| Formula | Space group | Functional | Result |
|---|---|---|---|
| Y4Al2O | I4/mmm | r2SCAN meta-GGA | Y–O nearest-neighbor distance 2.29 angstrom; Y–Al nearest-neighbor distance 3.12 angstrom |
| CsFe(CO3)2 | R-3 | r²SCAN+U | C–O nearest-neighbor distance 1.28 angstrom; Fe–O nearest-neighbor distance 2.02 angstrom; Cs–O nearest-neighbor distance 3.04 angstrom |
| LiCuNpO4 | Imma | r2SCAN meta-GGA | Cu–O nearest-neighbor distance 1.85 angstrom; Np–O nearest-neighbor distance 1.85 angstrom; Li–O nearest-neighbor distance 1.99 angstrom |
| NaCuF2 | R-3m | r2SCAN meta-GGA | Cu–F nearest-neighbor distance 1.81 angstrom; Na–F nearest-neighbor distance 2.24 angstrom |
| Mg6Pd10Ag | P-31m | r2SCAN meta-GGA | Mg–Pd nearest-neighbor distance 2.61 angstrom; shortest Pd–Pd distance 2.71 angstrom; Pd–Ag nearest-neighbor distance 2.83 angstrom |
| Au4Ga3Sn | Pmm2 | r2SCAN meta-GGA | Au–Ga nearest-neighbor distance 2.60 angstrom; Au–Sn nearest-neighbor distance 2.73 angstrom |
| Ba2MgSbO6 | Fm-3m | r2SCAN meta-GGA | Sb–O nearest-neighbor distance 1.99 angstrom; Mg–O nearest-neighbor distance 2.11 angstrom; Ba–O nearest-neighbor distance 2.90 angstrom |
| Ra2MgReO6 | Fm-3m | r2SCAN meta-GGA | Re–O nearest-neighbor distance 1.94 angstrom; Mg–O nearest-neighbor distance 2.17 angstrom; Ra–O nearest-neighbor distance 2.91 angstrom |